Simulation summary

Crystal  Symmetry  Method  Result
SrCo<sub>3</sub>Ga<sub>2</sub>  P6/mmm  DFT-r2SCAN  interband contribution to ε<sub>2</sub> at 0.5 eV 37; interband contribution to ε<sub>2</sub> at 0.75 eV 39; interband contribution to ε<sub>2</sub> at 1 eV 33; interband contribution to ε<sub>2</sub> at 1.25 eV 27; interband contribution to ε<sub>2</sub> at 1.5 eV 19; interband contribution to ε<sub>2</sub> at 2 eV 13
ScRh<sub>3</sub>Zn<sub>2</sub>  P-3m1  DFT-r2SCAN  interband contribution to ε<sub>2</sub> at 0.5 eV 63; interband contribution to ε<sub>2</sub> at 0.75 eV 40; interband contribution to ε<sub>2</sub> at 1 eV 30; interband contribution to ε<sub>2</sub> at 1.25 eV 17; interband contribution to ε<sub>2</sub> at 1.5 eV 17; interband contribution to ε<sub>2</sub> at 2 eV 17
ZnGa<sub>2</sub>Al  P4/mmm  DFT-r2SCAN  interband contribution to ε<sub>2</sub> at 0.5 eV 90; interband contribution to ε<sub>2</sub> at 0.75 eV 48; interband contribution to ε<sub>2</sub> at 1 eV 44; interband contribution to ε<sub>2</sub> at 1.25 eV 63; interband contribution to ε<sub>2</sub> at 1.5 eV 41; interband contribution to ε<sub>2</sub> at 2 eV 25
Au<sub>6</sub>SnBi  Pmm2  DFT-r2SCAN  interband contribution to ε<sub>2</sub> at 0.5 eV 113; interband contribution to ε<sub>2</sub> at 0.75 eV 71; interband contribution to ε<sub>2</sub> at 1 eV 46; interband contribution to ε<sub>2</sub> at 1.25 eV 39; interband contribution to ε<sub>2</sub> at 1.5 eV 33; interband contribution to ε<sub>2</sub> at 2 eV 22
Y<sub>2</sub>RuB<sub>10</sub>  Pbam  DFT-r2SCAN  interband contribution to ε<sub>2</sub> at 3 eV 11; interband contribution to ε<sub>2</sub> at 5 eV 9.5
La<sub>2</sub>YGa<sub>4</sub>  Immm  DFT-r2SCAN  interband contribution to ε<sub>2</sub> at 3 eV 11; interband contribution to ε<sub>2</sub> at 5 eV 9.1
rock salt ScP  Fm-3m  DFT-r2SCAN  interband contribution to ε<sub>2</sub> at 3 eV 12; interband contribution to ε<sub>2</sub> at 5 eV 11
Ti3CoPt2  P4/mmm  DFT-r2SCAN  interband contribution to ε<sub>2</sub> at 3 eV 16; interband contribution to ε<sub>2</sub> at 5 eV 12
LaYCu<sub>3</sub>  Cmcm  DFT-r2SCAN  interband contribution to ε<sub>2</sub> at 3 eV 8.4; interband contribution to ε<sub>2</sub> at 5 eV 4.6
ZrPt<sub>3</sub>  P6<sub>3</sub>/mmc  DFT-r2SCAN  interband contribution to ε<sub>2</sub> at 3 eV 28; interband contribution to ε<sub>2</sub> at 5 eV 12
BaPdCuAl  R3m  DFT-r2SCAN  interband contribution to ε<sub>2</sub> at 3 eV 5.0; interband contribution to ε<sub>2</sub> at 5 eV 3.7
YNi<sub>2</sub>Ge<sub>3</sub>  I4/mmm  DFT-r2SCAN  interband contribution to ε<sub>2</sub> at 0.5 eV 69; interband contribution to ε<sub>2</sub> at 0.75 eV 41; interband contribution to ε<sub>2</sub> at 1 eV 29; interband contribution to ε<sub>2</sub> at 1.25 eV 22; interband contribution to ε<sub>2</sub> at 1.5 eV 20; interband contribution to ε<sub>2</sub> at 2 eV 14